Simulation summary

* ordered CuIn0.5Ga0.5S2 (I-42m), substitutional Hg on the Cu site, 1 out of 8: DFT-PBEsol computed gap between filled and empty levels 0.000 eV
* Zr2TaSe6 (C2/m), 2D slab, 1L: DFT (r2SCAN) work function 5.06 eV
* Ag2CdSiS2Se2 (C2), Ca substituting for Ag, 1 in 8: DFT (r2SCAN) substitution energy -2.13 eV
* Rh3Ga2Al2 (R-3m): HSE12s+SOC density of states within about 0.4 eV of the Fermi level 0.347 states/eV per atom
* K2AuAgO4 (Pm), substitutional Cu on the Ag site, 1 out of 4: hybrid DFT (HSE06) lattice constant a 5.866 Å, lattice constant b 4.393 Å, lattice constant c 12.00 Å, mean distance from the doped site to its 4 nearest neighbours 1.826 Å, change in volume per atom -0.901 %
* Fe3PtNi8 (P2/m), neutral Ni vacancy (site 1 of 5), 24-atom cell: DFT (r2SCAN) mean outward shift of the defect site's first shell of neighbours -0.023 Å, largest shift of a host atom 0.119 Å
* pyrite-type SiN2 (110), d_slab = 6.3 Å: hybrid DFT (HSE06) computed band gap 1.80 eV
* HfZrIr6B (F-43m): sX-LDA density of states within about 0.4 eV of the Fermi level 0.377 states/eV per atom